Crystal & Symmetry & System & Functional & Remark & Result \\
\hline
a-InGaZnO (In:Ga:Zn = 4:2:3) & - & Zn atom (bonded to 3 O and 1 H; to 4 O without the defect; 1.59 Å from the defect) at an O vacancy holding one H (charge -1; as H on metal; the missing O was bonded to 1 In, 1 Ga and 2 Zn; nearest metals Zn at 1.6 Å, Ga at 1.7 Å, Zn at 2.0 Å, In at 2.6 Å and Zn at 3.2 Å) & LAK on r²SCAN geometries & such values missed their lab check; a learned potential made the glass; it may ionize in a larger cell; metals trap two of the electrons, and in HSE06 such forms are almost never as stable as charge +1 & C_Q (e²qQ/h) of ⁶⁷Zn 13.5 MHz \\
CuAl2 & I4/mcm & randomly placed Zn atoms on Al sites, 11.9 per 100 lattice sites, or 18% of the Al sites, atoms at rest, averaged over directions & PBEsol + Kubo-Greenwood & - & ρ$_{0}$ 6.1 μΩ-cm; concentration-normalised residual resistivity of the defects 0.51 μΩ cm per % of sites \\
amorphous In-Ga oxide (In:Ga = 1:5) & - & O atom (bonded to 1 In and 2 Ga; 3.66 Å from the defect) at an O vacancy (charge 0; the missing O was bonded to 1 In and 2 Ga; nearest metals Ga at 1.5 Å, Ga at 1.7 Å, In at 2.2 Å, Ga at 3.5 Å and Ga at 3.6 Å) & HSE06 on r²SCAN geometries & such values missed their lab check; a learned potential made the glass & ¹⁷O C_Q 6.31 MHz \\
the reaction RuCl* + H* → Ru* + HCl* on Al/Ru-terminated RuAl(110) & - & - & harmonic transition-state theory on r²SCAN+rVV10//rev-vdW-DF2 & the same calculation in rev-vdW-DF2 missed its lab check on barriers; the path's real top is probably higher; probably too high; only an estimate, as no saddle converged; the slab's lower magnetic state isn't used & log10 of the forward rate constant in s⁻¹ at 200 °C, per site at unit coverages -12.2; log10 of the forward rate constant in s⁻¹ at 300 °C, per site at unit coverages -7.5; log10 of the forward rate constant in s⁻¹ at 400 °C, per site at unit coverages -4.1; log10 of the reverse rate coefficient in s⁻¹ per surface site at 300 °C, for unit coverages of the reacting species 10.2 \\
clean GaP(110) & - & etch step *Ga + *PH2 + HBr(g) → *Ga-Br + PH3(g) (HBr turning PH2 into PH3; once the site has reacted with 2 HBr), A = 1.25 nm² per surface cell & r²SCAN+rVV10 & - & d(Ga–Br) of the new bond in the product 2.27 Å \\
β-Ga2O3 & C2/m & Ir on Ga's site, charge +1, spin 1/2, on the Ga site with 6 O at a mean 2.00 Å, about Cs symmetry, nucleus: Ga with 6 O at 1.91 to 2.14 Å, 3.13 Å from the atom with the most spin, mean of 2 alike & HSE06 & the isotropic part lacks core polarization & ⁶⁹Ga A-tensor eigenvalue of least magnitude 20.2 MHz; ⁶⁹Ga principal hyperfine coupling constant (second largest in magnitude) 20.4 MHz; ⁶⁹Ga A-tensor eigenvalue of largest magnitude 24.0 MHz \\
rock salt Al0.75Sc0.25N with Mg on 8.33% of the cation sites and Hf on 8.33% of the cation sites & - & stress-free, one quasi-random Al28Sc12Hf4Mg4N48 cell & LDA & not checked against measurements & unit-cell edge length a 4.208 Å \\
a-InGaZnO (In:Ga:Zn = 2:1:2) & - & O atom (bonded to 2 In and 1 Zn at 1.88 to 2.10 Å), undefected host, quenched structure no. 7 & r²SCAN with semicore states & such values missed their lab check; a learned potential made the glass & ¹⁷O C_Q -4.00 MHz \\
amorphous In-Ga-Zn oxide (In:Ga:Zn = 2:3:1) & - & O atom (bonded to 1 In, 2 Ga and 1 Zn; 2.51 Å from the defect) at an O vacancy holding one H (charge -1; as H on metal; the missing O was bonded to 2 In, 1 Ga and 1 Zn; nearest metals In at 1.7 Å, Zn at 2.2 Å, Ga at 2.3 Å, In at 3.1 Å and Ga at 3.4 Å) & HSE06 on r²SCAN geometries & such values missed their lab check; a learned potential made the glass; it may ionize in a larger cell; metals trap two of the electrons, and in HSE06 such forms are almost never as stable as charge +1 & ¹⁷O C_Q 2.32 MHz \\
gallium nitride (GaN) & - & defect pair of a Ca-for-Ga substitution and H at an interstitial site (Ca$_{Ga}$–H$_{i}$), most favourable atomic arrangement for each defect charge & r2SCAN & not checked against measurements & relaxation volume in charge state 0 13.1 Å3; formation energy sensitivity to equibiaxial tensile strain in the (001) plane for the defect with charge 0, ∂E$_{form}$/∂ε -275 meV/%; rate of change of the formation energy with uniaxial-stress tensile strain along [100], q = 0, lowest value over orientations -99 meV/%; strain derivative of the defect formation energy for uniaxial stress along [100] (tensile strain positive), charge state 0, maximum over defect orientations -90 meV/% \\
H$_{2}$* → 2 H* on the (110) facet of Al$_{3}$Ti, Al-terminated and precovered with 17.1 Al per nm² & - & lateral cell area: 1.4 nm² & harmonic transition-state theory on rev-vdW-DF2 & this method missed its lab check on clean surfaces' barriers; DFT didn't follow the whole path & log10 k$_{f}$(200 °C) in s⁻¹ 0.4; log10 k$_{f}$(300 °C) in s⁻¹ 2.0; log10 k$_{f}$(400 °C) in s⁻¹ 3.1; log10 of the reverse rate coefficient in s⁻¹ per surface site at 300 °C, for unit coverages of the reacting species 6.4; log10 of the reaction probability per gas-surface collision at 300 °C -9.2 \\
Zn$_{4}$SeS$_{3}$ & P$\bar{4}$3m & Mo at an interstitial site (Mo$_{i}$), ordered alloy & r²SCAN with HSE06 band edges & a lower state may be missing & highest stable charge state 3 e; lowest stable charge state -1 e \\
gaseous V(NMe2)3 & - & name: tris(dimethylamido)vanadium & binary-encounter-Bethe (BEB) theory on G0W0 levels//ωB97X-D3(BJ) & not checked against measurements & peak electron-impact TICS 31.6 Å²; electron energy at the ionization cross section maximum 74 eV \\
tantalum(V) nitride (Ta$_{3}$N$_{5}$) & Cmcm & Au at an interstitial site (Au$_{i}$) & HSE06 & this charge state isn't settled & distance between Au and its nearest neighbor N in the +3 charge state 2.08 Å; distance between Au and its nearest neighbor N in the +1 charge state 2.10 Å \\
amorphous Ga-Zn oxide (Ga:Zn = 1:1) & - & Zn atom (bonded to 4 O; 3.74 Å from the defect) at an O vacancy holding one H (charge +1; as H on metal; the missing O was bonded to 1 Ga and 2 Zn; nearest metals Zn at 1.6 Å, Zn at 1.9 Å, Ga at 2.8 Å, Ga at 3.2 Å and Ga at 3.4 Å) & HSE06 on r²SCAN geometries & such values missed their lab check; a learned potential made the glass; includes a lasting rearrangement of the glass; the sign means little, as η is near 1 & C_Q (e²qQ/h) of ⁶⁷Zn -11.4 MHz \\
amorphous oxide of In and Zn in the atomic ratio 1:3 & - & O atom (bonded to 1 In and 2 Zn; to 1 In and 3 Zn without the defect; 3.43 Å from the defect) at an O vacancy with one H 3.2 Å away (charge -1; as H on metal; the missing O was bonded to 4 Zn; the metals nearest to the vacant site are Zn at 1.5 Å, Zn at 1.6 Å, Zn at 2.0 Å, Zn at 2.7 Å and Zn at 3.2 Å) & r2SCAN & not checked against measurements; a learned potential made the glass; it may ionize in a larger cell; metals trap two of the electrons, and in HSE06 such forms are almost never as stable as charge +1; without the cell's charged background, about 0.2 eV higher per unit of positive charge; with the core hole its sign may differ & O 1s XPS binding energy shift (initial-state approximation) referenced to the mean of all O sites in the defect-free film -0.10 eV; initial-state O 1s core-level binding energy shift relative to the same atom in the defect-free structure -0.37 eV \\
HfO$_{2}$/SiO$_{2}$/strained-Si$_{0.75}$Ge$_{0.25}$(001) stack (Si in-plane lattice parameter) & - & Si atom (bonded to 1 O at 1.63 Å, 1 S at 1.99 Å and 2 Ge at 2.45 to 2.46 Å; bonded to the added S; 0.1 Å into the Si0.75Ge0.25 from the Si0.75Ge0.25/SiO2 interface at the channel's lower face) at a Si dangling bond (backed by two Ge and one O) with added S (charge 0; spin moment 1 μB; 0.8 Å into the amorphous SiO2 from the Si0.75Ge0.25/SiO2 interface at the channel's lower face) in a stack & HSE06 & one small model of the interface; the alloy is an ordered stand-in & IAO-derived net atomic charge q(Si) in the ground state 0.82 e \\
zinc-blende SiGe & F$\bar{4}$3m & Cd-for-Si substitution (CdSi), an ordered alloy, charge -1, spin 1/2, about Cs symmetry, nucleus: Ge with 3 Si at 2.37 to 2.38 Å and 1 Cd at 2.63 Å, with the most spin & HSE06 & sensitive to the k-mesh & local spin population from Voronoi analysis 0.299 electrons; N$_{s}$↑ − N$_{s}$↓ in the atom's PAW sphere 0.014 electrons; N$_{p}$↑ − N$_{p}$↓ in the atom's PAW sphere 0.164 electrons; d-orbital spin population in the atom's PAW sphere 0.001 electrons \\
gas-phase dissociative electron attachment e⁻ + NbCl4(SMe) → NbCl4 + SMe⁻ & - & - & CCSD(T)//ωB97X-D3(BJ) & not checked against measurements; some of this molecule's thresholds have a large triples correction & thermochemical onset at 0 K 0.36 eV \\
bare (111)-oriented nickel surface & - & O atom (in C5MoO5; bonded to C; one of 2 alike) of reacted Mo(CO)6 (split into C5MoO5 (on Ni) and CO (on Ni)), 1.20 nm⁻² coverage & r²SCAN on r²SCAN+rVV10 geometries & other products may be lower; a charge-transfer final state, so the main line may lie higher & QTAIM charge of O in the presence of the core hole, including the hole's charge -0.72 e; adsorbate Bader electron gain in the core-hole state (overstates charge transfer) 0.90 \\
aluminum nitride (AlN) & - & Ni-for-Al substitution (NiAl), charge -2, spin 1/2, about Cs symmetry, nucleus: Al with 4 N at 1.88 to 1.89 Å, 5.06 Å from the atom with the most spin & HSE06 & the isotropic part lacks core polarization & smallest-magnitude principal value of the ²⁷Al hyperfine tensor 3.06 MHz; ²⁷Al principal hyperfine constant A$_{ii}$ (middle in magnitude) 3.06 MHz; aluminum-27 A-tensor principal value with the largest magnitude 4.34 MHz \\
TMS-functionalized α-cristobalite SiO$_{2}$(101) with 2.4 O-TMS and 2.4 OH per nm² & - & Si atom (in SiH2; bonded to 2 H, and to C and Si of the surface) of reacted SiH2 (turned into CH5Si (with CH3 from the slab, on Si)), 0.61 nm⁻² coverage & HSE06 ΔSCF on r²SCAN+rVV10 geometries & not checked against measurements; one of several forms of this termination; other products may be lower & silicon 2p3/2 core-electron binding energy shift (ΔCEBE) from Si bonded to 2 H in gaseous SiH$_{2}$ -3.51 eV \\
two-layer HfSSe on ZrS$_{2}$ heterostructure in the AbC BaC stacking, with S-Hf-Se sequence from the bottom in the top layer & - & stacking listed bottom to top, anions in uppercase, layers strained to a common in-plane lattice constant & optB86b-vdW & not checked against measurements & VBM energy with the top-side vacuum level set to zero -5.853 eV; conduction-band minimum (CBM) measured from the upper-surface vacuum level -5.462 eV \\
clean Cr$_{2}$O$_{3}$(01$\bar{1}$2) & - & reaction Cr* + CH3COOH(g) → Cr(CH3COO)* + H* (on O) at a top Cr atom (originally bonded to 5 O), A = 1.32 nm² per surface cell & RPBE//r²SCAN+rVV10 & not checked against measurements & ΔE$_{rxn}$ for the ligand-uptake step -1.27 eV \\
an O vacancy with added N near the interface of amorphous Al2O3 on β-Ga2O3(-201) & - & 0.7 Å into the amorphous Al2O3 from interface 2 & HSE06 & one site in one model & integrated spin density in charge state +1 0.00 μB; length of the shortest bond formed by the N atom, with O, charge state +1 1.517 Å; net atomic charge on the N atom from IAO population analysis, charge state +1 -0.57 e \\
alpha-alumina & - & defect pair of a N-for-O substitution and a Zr-for-Al substitution (NO–ZrAl), charge -1, spin 1/2, about C1 symmetry, nucleus: N with 3 Al at 1.83 to 1.92 Å and 1 Zr at 2.06 Å, part of the defect, 2.06 Å from the atom with the most spin & r²SCAN on HSE06 geometries & in a test radical the isotropic part was over 25% off the all-electron value & isotropic part of the nitrogen-14 hyperfine tensor -1.60 MHz; dipolar hyperfine coupling T of ¹⁴N (A∥ = A$_{iso}$ + 2T) 0.24 MHz \\
Cd–S bond oxidation in Cd(OH)(H$_{2}$O)$_{2}$-SH (CdS cluster model) by aqueous H$_{2}$O$_{2}$ & - & stepwise oxidative pathway, 1 M etchant, 3 added explicit waters & LC-ωPBE-D3(BJ)/SMD//B3LYP-D4 & this method missed its lab check; the metal has fewer neighbors than in many solids, so may react far more easily than its film; the metal may hold too few waters; ωB97M-V's barriers on metals are below measured ones & ΔG‡(25 °C, largest rise from reactants or any earlier minimum) 150.3 kJ mol⁻¹; common logarithm of the transition-state theory (TST) rate per bond per second in 1 molar etchant at 25 °C -13.5 \\
reaction TaI$_{5}$* → TaI$_{4}$* + I* on Si-terminated TaSi$_{2}$(10$\bar{1}$2) precovered with 6.5 CH$_{3}$ per nm² & - & lateral cell area: 1.53 nm² & harmonic transition-state theory on r²SCAN+rVV10//rev-vdW-DF2 & the same calculation in rev-vdW-DF2 missed its lab check on clean surfaces' barriers; the surface itself rearranges; any barrier to entering the layer is left out; may be too fast, as any rise to the separated fragments isn't counted & log10 of the unblocked reaction probability per gas-surface encounter at 300 °C (no blocking by the layer) 0.0 \\
a shorted capacitor of polar (Pca21) ZrO2 (001) between Ti-ended TiN(111) electrodes & - & 10 cation planes thick, rock-salt TiN strained to fit the film, abrupt single-domain model, polarization counted from cubic fluorite, planes counted from the interface that the polarization points away from & r²SCAN+rVV10 & not checked against measurements & layer-projected DOS at the Fermi energy, cation layer 1 0.23 per eV per cation; layer-projected DOS at the Fermi energy, cation layer 2 0.018 per eV per cation; layer-projected DOS at the Fermi energy, cation layer 3 0.0021 per eV per cation; layer-projected DOS at the Fermi energy, cation layer 4 0.00031 per eV per cation; layer-projected DOS at the Fermi energy, cation layer 5 0.00052 per eV per cation; layer-projected DOS at the Fermi energy, cation layer 6 0.0018 per eV per cation \\
AA-stacked bilayer 1T-CdI$_{2}$ & - & atomic planes listed from the bottom, A/B/C for anions and a/b/c for cations & rev-vdW-DF2 & not checked against measurements; sensitive to the choice of valence shells & vertical distance between the nearest atomic planes of adjacent layers 3.412 Å \\
a-InGaZnO (In:Ga:Zn = 1:1:4) & - & Ga atom (bonded to 4 O; 3.76 Å from the defect) at an O vacancy (charge +2; the missing O was bonded to 4 Zn; nearest metals Zn at 1.9 Å, Zn at 2.0 Å, Zn at 2.2 Å, Zn at 2.5 Å and Zn at 3.4 Å) & r2SCAN & not checked against measurements; a learned potential made the glass; includes a lasting rearrangement of the glass; without the cell's charged background, about 0.2 eV higher per unit of positive charge; with the core hole its sign may differ & Ga 1s XPS binding energy shift (initial-state approximation) referenced to the mean of all Ga sites in the defect-free film 0.25 eV; initial-state Ga 1s core-level binding energy shift relative to the same atom in the defect-free structure 0.01 eV \\
4H-SiC(0001) terminated by OH at full coverage, one per top Si atom & - & reaction O-H* + Ti(NMe2)4 → O-Ti(NMe2)3* + HNMe2 (first ligand exchange), lateral cell area of 0.98 nm² & r²SCAN+rVV10 & this method missed its lab check on barriers; includes a rearrangement after desorption; on the hexagonally stacked one of this polytype's two terraces & E$_{a}$,overall incl. desorption (largest energy increase from any state to a later one) 0.19 eV \\